DFT results

r²SCAN gives Cs₃AlGe₂O₇ (space group C2/c) an energy above the convex hull of 0.0 meV/atom, an atomization energy per atom of 4.79 eV atom⁻¹ and a ρ of 4.42 g/cm3.
r²SCAN predicts that Ca2Rh3Al9 (space group Cmcm) has an electron occupation of the 4d subshell per rhodium atom of 8.5, a mean energy of the filled rhodium 4d states measured from the Fermi level of -2.95 eV, an electron occupation of the 3p subshell per aluminum atom of 2.2 and a mean energy of the filled aluminum 3p states measured from the Fermi level of -3.25 eV.
r²SCAN+rVV10 gives TmOI (space group P4/nmm) a modulus of rigidity of 27.3 GPa, an elastic modulus (E) of 66.7 GPa, a lateral contraction ratio ν of 0.22, a ρ of 7.63 g/cm3, a hydrostatic bulk modulus of 29.7 GPa and a universal anisotropy index (5G_V/GR + KV/KR − 6) of 4.0.
r²SCAN gives Cu₂BS₃ (space group Cc) a N(EF) of 0.53 per eV per atom.
HSE06 predicts that RbK₂MoS₄ (space group C2) has a magnitude of the largest Mo magnetic moment within atomic spheres of 0.57 μB.
r²SCAN predicts that Ta₅Fe₄Ru (space group P4/mmm) has a free-carrier plasma energy without interband screening of 4.26 eV, a lowest bare plasma energy over all polarisations of 3.32 eV, a lowest plasmon energy of 21.79 eV, a solar absorptance of an opaque sample of 43 %, a light transmittance τv of a 10 nm layer of 18 % and an energy width ΔE of the hyperbolic window of 0.00 eV.
r²SCAN+rVV10 gives C₁₀H₁₂N₈S₂Zn (space group C2/c) an electron effective mass of 8.30 mₑ.
r²SCAN gives Cd₂SiO₄ (space group Fddd) a magnitude of e²qQ/h at the O site of 2.75 MHz and a frequency of the uppermost O NQR line of 0.785 MHz.